Computed values

Task: estimate the r2SCAN+U result for Ba7Mo2Tc4O21 (R-3m).
Answer: enthalpy of formation -2.59 eV/atom

Task: estimate the r2SCAN meta-GGA result for MgHfF6 (P42/m).
Answer: enthalpy of formation -3.98 eV/atom

Q: What does HSEsol give for K3Ag3As2 (R-3m)?
A: The enthalpy of formation is -0.40 eV/atom.

Task: estimate the r2SCAN+U result for K2MoBr6 (I4/m).
Answer: enthalpy of formation -1.30 eV/atom

Task: estimate the PBE+U result for VO (Fm-3m).
Answer: enthalpy of formation -2.07 eV/atom
In experiments on VO (face-centred cubic, Fm-3m), the formation enthalpy is -431.8 kJ/mol (298 K).

Task: estimate the r2SCAN meta-GGA result for LiHF2 (R-3m).
Answer: enthalpy of formation -2.46 eV/atom
In the lab, it shows a formation enthalpy of -945.3 kJ/mol (298 K).

Task: estimate the DFT (PBE) result for W2CrB6 (Cmcm) (spin-restricted).
Answer: enthalpy of formation -0.31 eV/atom

Task: estimate the r2SCAN+rVV10 result for CaIr2O4 (R-3m).
Answer: enthalpy of formation -1.27 eV/atom

Q: What does r2SCANh give for NaLiS (F-43m)?
A: The enthalpy of formation is -1.34 eV/atom.

Task: estimate the r2SCAN meta-GGA result for BaEuBe2Si2 (P-3m1).
Answer: enthalpy of formation -0.34 eV/atom

Q: What does r2SCAN meta-GGA give for RaMnSbAs (P4/nmm)?
A: The enthalpy of formation is -0.86 eV/atom.

Task: estimate the r2SCAN meta-GGA result for BaSr3SiI4 (C2/m).
Answer: enthalpy of formation -1.50 eV/atom

Task: estimate the r2SCAN+rVV10 result for KCu4Se4 (Cmmm).
Answer: enthalpy of formation -0.41 eV/atom

Task: estimate the r2SCAN meta-GGA result for Li4Ba3N (P63/m).
Answer: enthalpy of formation -0.15 eV/atom

Q: What does r2SCAN+rVV10 give for Tl3Ag2CuTe3 (P-62m)?
A: The enthalpy of formation is -0.19 eV/atom.

Task: estimate the r2SCAN meta-GGA result for Ag2F (silver subfluoride) (I4/mmm).
Answer: enthalpy of formation -0.80 eV/atom
When Ag2F (P-3m1) is measured, the formation enthalpy is -50.3 kcal/mol.